Simulation summary

Calculations on orthorhombic WP with HSE06 yield an incompressibility of 249 GPa. With rVV10, we obtain for Ne in Fm-3m (at 4 GPa) an incompressibility of 25 GPa. As measured, Ne (solid, Fm-3m) at ambient pressure has a bulk modulus of 1 GPa. Calculations on Cd4HgZnTe6 in P3m1 with PBEsol yield an incompressibility of 43 GPa. With PET-OMAD-S (machine-learned potential), we obtain for ZnGa4As4S in R3m an incompressibility of 65 GPa. With PET-MAD-S 1.6 (machine-learned potential), we obtain for LaIrAg in Imma an incompressibility of 108 GPa. Calculations on MgHg2ZnTe4 in P-4m2 with PBEsol yield an incompressibility of 42 GPa. Calculations on Ta2FeSi2 in P4/mbm with r²SCAN yield an incompressibility of 230 GPa. With MACE-MPA-0 (machine-learned potential), we obtain for SnPbSSe in P2/m an incompressibility of 49 GPa. Calculations on In4GaSb5 in I-4 with LDA yield an incompressibility of 48 GPa. Calculations on Ti2Si in I4/mcm with PET-OMat-S (machine-learned potential) yield an incompressibility of 141 GPa. Calculations on C6H11NSe5 in P1 with rVV10 yield an incompressibility of 15 GPa. With HSE06, we obtain for Na2ThAs2 in P-3m1 (on the lattice of Na2ThP2) an incompressibility of 66 GPa.